r2SCAN predicts that Ca$_{3}$Ag(CO$_{3}$)$_{4}$ [C2, no. 5] has a resistivity times mean free path along worst axis of 242 ×10⁻¹⁶ Ω m² and a spin polarisation of current of -100 %.
r2SCAN gives Sc6AlSi2 [Immm] a net moment of 0.00 μB per atom.
r²SCAN+rVV10 predicts that LiAg$_{2}$AsSe$_{4}$ [I-4, no. 82] has a quadrupole coupling size (As) of 0.760 MHz, a highest NQR line (As) of 0.380 MHz, a field gradient Vzz (Se) of 48.1 ×10²¹ V/m² and a field gradient's asymmetry (Se) of 0.21.
r2SCAN predicts that SbP$_{4}$O$_{12}$ [C2/c, no. 15] has a plasma frequency of 1.37 eV, a rms Fermi velocity of 2.43 ×10⁵ m/s, a resistivity times mean free path of 74.1 ×10⁻¹⁶ Ω m², a lowest plasma frequency of 0.24 eV, a highest plasma frequency of 1.88 eV and a resistivity times mean free path along best axis of 42.6 ×10⁻¹⁶ Ω m².
r²SCAN+rVV10 predicts that La$_{5}$P$_{4}$F [I4, no. 79] has a field gradient Vzz (P) of -0.72 ×10²¹ V/m², a field gradient's asymmetry (P) of 0.84, a field gradient Vzz (F) of 0.20 ×10²¹ V/m² and a field gradient's asymmetry (F) of 0.00.
HSE06 predicts that the chromium titanium sulfide Cr$_{2}$TiS$_{4}$ [C2/m, no. 12] has a computed band gap of 0.47 eV.
r²SCAN+rVV10 shifted to the HSE06 gap gives Rb2CuCl4 [Cmce] a refractive index at 589 nm (along a) of 1.77, a refractive index at 589 nm (along b) of 1.99 and a refractive index at 589 nm (along c) of 1.99.
r²SCAN+U shifted to the HSE06 gap predicts that MgCr$_{2}$O$_{2}$(PO$_{4}$)$_{2}$ [P1, no. 1] has a computed onset above band gap of 0.01 eV and an onset of direct absorption at 10 per μm of 1.38 eV.
r2SCAN gives the scandium silicide Sc$_{2}$Si$_{3}$ [Fdd2, no. 43] an electrons per atom (filled shells, Sc 3d) of 2.1, a band centre from the Fermi level (filled shells, Sc 3d) of -2.17 eV, an electrons per atom (filled shells, Si 3p) of 2.9 and a band centre from the Fermi level (filled shells, Si 3p) of -4.08 eV.
r²SCAN+rVV10 gives C$_{8}$H$_{8}$Cl$_{2}$CoN$_{4}$ [I4$_{1}$22, no. 98] a gap slope with pressure of -24.5 meV/GPa, a computed gap slope with log volume of 0.45 eV, a computed least direct gap slope with log volume of 0.44 eV, a log moment slope with log volume of 0.00 and a hydrostatic bulk modulus of 18.4 GPa.
r²SCAN+rVV10 predicts that C$_{11}$H$_{9}$ClO$_{4}$ [P2$_{1}$, no. 4] has a mean Bader basin volume (C) of 8.8 Å³, a mean Bader basin volume (H) of 5.9 Å³, a mean Bader basin volume (O) of 14.9 Å³ and a mean Bader basin volume (Cl) of 26.3 Å³.
r2SCAN gives the 119Sn nuclear gamma resonance (NGR) spectrum of intermetallic Nb$_{14}$ZnSn [P4/mmm, no. 123] an isomer shift against CaSnO3 or SnO2 (Sn) of 1.41 mm/s, a quadrupole splitting (Sn) of -0.01 mm/s, a field gradient Vzz (Sn) of 0.154 ×10²¹ V/m² and a field gradient's asymmetry (Sn) of 0.00.